Formula & Symmetry & System & Theory & Remark & Result \\
\hline
SnMoTe$_4$ & P$\bar{6}$m2 & neutral H interstitial (H$_{\mathrm{i}}$), supercell size: 24 atoms & rVV10 & - & DOS within ~0.4 eV of E$_F$ 0.418 states/eV per atom \\
Lu$_2$ZrO$_5$ & Cmcm & - & r2SCAN & - & electron effective mass 0.49 m₀ \\
K₂MnH₆(1 1 0) & No. 225 & film thickness 5.7 Å & PBEsol & - & surface energy γ 0.19 J/m^2 \\
Mg$_3$Zn$_8$Sn & P3m1 & neutral vacant Zn site (Va$_{\mathrm{Zn}}$) (site 3 of 4), supercell size: 36 atoms & r2SCAN & - & DOS within ~0.4 eV of E$_F$ 0.299 states/eV per atom \\
Au6Ag15Zn10Ni2 & C2/m & middle pair & r²SCAN+rVV10 & - & DOS within ~0.4 eV of E$_F$ 0.329 states/eV per atom \\
Ga$_7$As$_5$Sb$_2$ & P1 & neutral As on the Sb site (As$_{\mathrm{Sb}}$) (site 2 of 2), 28-site supercell, all Δμ = 0 relative to the elemental phases & r²SCAN+D3(BJ)-ATM & - & ΔE$_f$ -0.55 eV \\
MgCd3ZnS3Se2 & Cm & - & PET-OMAD-S (machine-learned potential) & - & isotropic shear modulus μ (Hill approximation) 18.11 GPa; Young's modulus (Voigt–Reuss–Hill average) 49.14 GPa; highest phonon frequency at q = 0 for the cell used in the calculation 334.8 cm^-1; formation energy referenced to the Cm phases of Cd$_4$ZnS$_3$Se$_2$ and Mg$_4$ZnS$_3$Se$_2$ 8.362 meV/atom; ν (Hill average) 0.357; polycrystalline longitudinal sound velocity 4.187 km/s \\
Mg$_3$Y$_3$PtSi$_2$ & P$\bar{6}$2m & neutral Pt on the Mg site (Pt$_{\mathrm{Mg}}$), supercell size: 27 atoms & HSE06 & - & DOS within ~0.4 eV of E$_F$ 0.333 states/eV per atom \\
MnCuGa & P$\bar{6}$2m & - & HSE06 & doubtful: it includes the strain energy of another functional's geometry & ΔE$_f$ -0.13 eV per atom \\
W2Mo13 & P-1 & neutral W vacancy, 30-atom cell, Mo-rich & PET-OMAD-S (machine-learned potential) & - & ΔE$_f$ 3.08 eV \\
CrCoPt$_2$ & I4/mmm & - & PBEsol & not the ground state & DOS within ~0.2 eV of E$_F$ 1.147 states/eV per atom; mean Fermi velocity ⟨v$_F$⟩ 2.616 10⁵ m/s; spin polarization P close to the Fermi level 8.45 %; largest on-site spin moment 1.531 μ_B \\
InGa$_3$ & P4mm & In-site Sn (Sn$_{\mathrm{In}}$), 1 out of 8 & OFR2 & doubtful & DOS within ~0.4 eV of E$_F$ 0.370 states/eV per atom \\
VWFe$_2$ & - & thin (110)-oriented layer, film thickness ~8 Å & HSE06 & - & work function φ 4.73 eV \\
CaInO2Cl & C2/m & - & OFR2 & - & electron effective mass 0.41 m₀ \\
WRu$_3$Si$_2$ & P4/mmm & - & LDA & - & C$_{33}$ 497.7 GPa; C$_{44}$ 127.7 GPa; ν (Hill average) 0.300 \\
Hf$_5$Te$_4$ & I4/m & Hf-site Sc (Sc$_{\mathrm{Hf}}$) (13-fold site), 1 out of 15 & r2SCAN & - & lattice parameter along the a axis 10.74 angstrom; unit-cell edge length c 3.805 angstrom; doped-site bond distance d$_{avg}$, averaged over the 13 nearest neighbours 3.277 angstrom; change in average atomic volume 0.678 % \\